Simulation summary

formula & space group & case & method & remark & result \\
\hline
a-Ru₄₈Si₁₂N₄₀ & - & melt-quenched & DFT-PBEsol & some light atoms bonded to each other; not fully relaxed; a learned potential made the glass & closest Si···Si contact 2.52 Å; minimum Si–N interatomic distance 1.63 Å; minimum Si–Ru interatomic distance 2.25 Å; closest N···N contact 1.11 Å; minimum N–Ru interatomic distance 1.80 Å; closest Ru···Ru contact 2.34 Å \\
reaction Ru(PhEt)(chd)* → Ru(cyclo[CH2CHCHCHCHCH])(PhEt)* + H* on Ru(10-15) precovered with 5.9 O per nm² & - & 1.69 nm² cell, PhEt: ethylbenzene, chd: 1,3-cyclohexadiene & harmonic transition-state theory on rev-vdW-DF2 & this method missed its lab check on clean surfaces' barriers; a bond is so stretched that an adsorbate may be little more than its pieces; the layer rearranges into a higher form than its reference, and a lower one may exist; the search may have missed a lower arrangement of the layer; may be too fast, as any rise to the separated fragments isn't counted & log10 of the forward rate constant in s⁻¹ at 200 °C 12.4; log10 of the forward rate constant in s⁻¹ at 300 °C 12.4; log10 of the forward rate constant in s⁻¹ at 400 °C 12.5 \\
SiHI₂/TaSi₂(101̄2) (Si termination, CH₃O precoverage 7.9 nm⁻²) & - & 1.53 nm² cell & rev-vdW-DF2 & this method missed its lab check on clean surfaces; the surface itself rearranges; the layer rearranges into a lower form than its reference; the search may have missed a lower arrangement of the layer; may include a further rebuilding of the surface & ΔEf (vs. HI(g), SiH₄(g), H₂(g)) -1.45 eV \\
amorphous indium gallium zinc oxide with an atomic ratio of In:Ga:Zn = 10:1:1 & - & O atom (bonded to 3 In; 3.10 Å from the defect) at an O vacancy holding one H (charge -1; as H on metal; the missing O was bonded to 4 In; nearest metals In at 2.0 Å, In at 2.5 Å, In at 2.5 Å, Ga at 2.7 Å and In at 3.2 Å) & HSE06 on r2SCAN geometries & such values missed their lab check; a learned potential made the glass; it may ionize in a larger cell; metals trap two of the electrons, and in HSE06 such forms are almost never as stable as charge +1; includes a lasting rearrangement of the glass & NQCC C_Q for ¹⁷O 3.76 MHz \\
bare (101) surface of anatase TiO₂ & - & Cl atom (bonded to 3 F, and to O of the surface) of intact adsorbed ClF3, coverage 0.86 per nm² & r2SCAN on r2SCAN+rVV10 geometries & at best metastable, as a reacted form is lower; less sure, as electrons probably drifted into a level that the hole pulls down & Q_Bader of Cl (final state, incl. core-hole charge) 1.12 e; adsorbate Bader electron gain in the core-hole state (overstates charge transfer) 0.57 \\
WF₆* + SiH₃* → WF₅* + SiH₃F* on W(110) & - & - & r2SCAN+rVV10//rev-vdW-DF2 & this method puts whole depositions too far uphill; an adsorbed state has a lower form, perhaps behind a barrier & surface reaction energy ΔE, each adsorbate in its own cell -2.50 eV \\
hydroxyl-covered (0001) face of alpha-Al₂O₃ with 15.3 bridged OH groups/nm² & - & band of the O-H stretch of hydrogen-bonded OH bonded to two Al (the lower in wavenumber of 2 such; one mode per cell) at the reacting site before the step O-SiMe3* + AlMe3 → O-AlMe2* + SiMe4 (earlier: SiMe3(NMe2) binds at O-H and loses NMe2 as HNMe2), 1.4 nm² cell & DFT-PBEsol & not checked against measurements & absolute IR intensity A per cell (E-field perpendicular to the surface) 0.0 km/mol \\
m-ZrO₂(1̄11) carrying 2.3 terminal OH/nm², 2.3 bridging OH/nm² and 2.3 H₂O/nm² & - & reaction O-H* + SiH3(NiPr2) → O-SiH3* + HNiPr2 (first ligand exchange), 1.33 nm² cell & r2SCAN+rVV10 & not checked against measurements; other bonds change too & reactant adsorption energy (negative if bound) -1.10 eV; energy of reaction between isolated reactants and isolated products -0.46 eV; E_rxn with the gaseous product still adsorbed, relative to the separated reactants -1.41 eV; desorption energy of the volatile product 0.96 eV \\
near-interface V_Ga for SiO₂ on polar-face Al₀.₂₅Ga₀.₇₅N & - & 5.8 Å into the Al0.25Ga0.75N from interface 1, the metal face, (0001), of Al0.25Ga0.75N against SiO2, at a site bonded to 4 N & hybrid DFT (HSE06) & one site in one model; a metastable level; a broken-symmetry spin state; this method missed its lab check & defect level above the Al₀.₂₅Ga₀.₇₅N VBM for a change of charge from +1 to 0 with atoms frozen in the initial-state geometry 1.32 eV; relaxation energy after the vertical transition from charge +1 to 0 0.43 eV; defect level above the Al₀.₂₅Ga₀.₇₅N VBM for a change of charge from 0 to +1 with atoms frozen in the initial-state geometry 0.29 eV; relaxation energy after the vertical transition from charge 0 to +1 0.60 eV; mass-weighted atomic displacement on charge capture or emission, ΔQ (+1/0) 1.8 amu^½ Å \\
bare monoclinic HfO2(-111) & - & surface O atom (bonded to 2 Hf, and to Zr of the adsorbate; 0.1 Å above the adsorbate-free surface's top heavy atom) beside intact adsorbed Zr(NMe2)4, coverage 0.76 per nm² & r2SCAN+rVV10 & - & smallest bonded O–Hf distance 2.06 Å; longest O-Hf bond distance 2.16 Å; length of the O-Zr bond to the adsorbed species 2.18 Å \\
initially bare bixbyite Y2O3(111), after adsorbing 4.6 HBr per nm² & - & 1.94 nm² cell & r2SCAN+rVV10 & a rebuilt layer, which a real surface needn't reach & q_H from Bader charge analysis, averaged over added H with 1 O in the first coordination shell 0.59 e; mean H-O bond length for added H bonded to 1 O 0.968 Å \\
ordered Hf₀.₅Zr₀.₅O₂ & Pc & (Sc_Hf + C_O) complex, polar orthorhombic phase, Hf and Zr in alternate (001) planes, charge +1, on the O site with 2 Hf at 2.04 to 2.13 Å and 1 Zr at 2.17 Å, atom: Sc with 6 O at 2.10 to 2.18 Å and 1 C at 2.24 Å, part of the defect & HSE06 ΔSCF on r2SCAN geometries & such values missed their lab check, which had only other elements; the ground state's spin is unsure & ΔEB(Sc 2p) relative to Sc_Hf (q = -1) -0.75 eV \\
amorphous InZnO_x (In/Zn = 1/2) & - & O atom (bonded to 2 In and 2 Zn; 3.20 Å from the defect) at interstitial H (charge -1; as a hydroxyl; nearest metals Zn at 2.4 Å, In at 2.5 Å, Zn at 2.6 Å, In at 2.7 Å and Zn at 2.7 Å) & DFT (r2SCAN) & such values missed their lab check; a learned potential made the glass; it may ionize in a larger cell; metals trap two of the electrons, and in HSE06 such forms are almost never as stable as charge +1 & NQCC C_Q for ¹⁷O 2.40 MHz; EFG tensor asymmetry 0.81 \\
wurtzite AlN co-doped with Sr (25% of cation sites) and Sn (25% of cation sites) & - & stress-free, one quasi-random Al24Sr12Sn12N48 cell, single domain & r2SCAN+rVV10 & not checked against measurements; the gap is narrow, which makes responses unsure & stress-form piezoelectric constant (e33) 1.33 C/m2; stress-form piezoelectric constant (e31) -0.26 C/m2; stress-form piezoelectric constant (e15) -0.24 C/m2; effective thin-film piezoelectric coefficient e31,f -0.79 C/m2 \\
tetragonal MoSi₂(110)/TiN(111) CSL heterointerface (Ti-terminated TiN) with interstitial B & - & one solute atom per 0.71 nm², matched at 4:9 surface cells, rotated by 0.1°, TiN strained by 0.9% and 0.6% & DFT-PBEsol & not checked against measurements; an idealized interface, with no sites tried inside the TiN & ΔE_seg for the preferred segregation site, vs an interstitial site in bulk MoSi₂ (<0 = bound) -1.48 eV \\
tetragonal PbTiO₃(001) thin film (space group P4mm) with platinum (001) top and bottom electrodes shorted together & - & 17 cation planes thick, ending in PbO, fcc Pt strained to fit the film, abrupt single-domain model, with Ba in place of all the outermost cations at its top interface, polarized toward the top interface & RPBE on r2SCAN+rVV10 geometries & not checked against measurements; carriers spilled into the film in r2SCAN+rVV10, so barriers and fields reflect a pinned band edge, not the interface & out-of-plane E-field in the film (negative if depolarizing) -3.5 MV/cm \\